First-principles data

harmonic transition-state theory on RPBE//rev-vdW-DF2 run on Br transfer from adsorbed MoBr₂ to the Mo/Si-terminated tetragonal MoSi₂(110) surface to give MoBr* and Br* finished: log10 k_fwd (s⁻¹) at 200 °C = 1.8, log10 k_fwd (s⁻¹) at 300 °C = 3.7, log10 k_fwd (s⁻¹) at 400 °C = 5.1, log₁₀(k_−1/s⁻¹), reverse step, per site with θ = 1 for each reacting adsorbate, T = 300 °C = 6.2
harmonic transition-state theory on rev-vdW-DF2 run on AlH₃Cl* → AlH₃* + Cl* on Al/Cu-terminated θ-CuAl₂(101) (remark: this method missed its lab check on barriers) finished: log10 k_fwd (s⁻¹) at 200 °C = 11.1, log10 k_fwd (s⁻¹) at 300 °C = 11.3, log10 k_fwd (s⁻¹) at 400 °C = 11.5, log₁₀(k_−1/s⁻¹), reverse step, per site with θ = 1 for each reacting adsorbate, T = 300 °C = 9.6
harmonic transition-state theory on optB88-vdW//rev-vdW-DF2 run on reaction SiCl4* → SiCl3* + Cl* on Si-terminated PtSi(011) (axes b < a < c) precovered with 5.1 Cl per nm², 1.58 nm² cell (remark: the same calculation in rev-vdW-DF2 missed its lab check on clean surfaces' barriers; the barrier may be too high, as the path starts above the reactants' lowest state; the layer rearranges into a higher form than its reference, and a lower one may exist) finished: log10 k_fwd (s⁻¹) at 200 °C = -7.4, log10 k_fwd (s⁻¹) at 300 °C = -4.0, log10 k_fwd (s⁻¹) at 400 °C = -1.6, base-10 logarithm of the reaction probability per incident gas molecule at 300 °C, if not blocked by the layer = -16.8
harmonic transition-state theory on RPBE//rev-vdW-DF2 run on elementary step CHOH* + * → COH* + H* on Ir(100) finished: log10 k_fwd (s⁻¹) at 200 °C = 8.1, log10 k_fwd (s⁻¹) at 300 °C = 8.9, log10 k_fwd (s⁻¹) at 400 °C = 9.6, log₁₀(k_−1/s⁻¹), reverse step, per site with θ = 1 for each reacting adsorbate, T = 300 °C = 2.7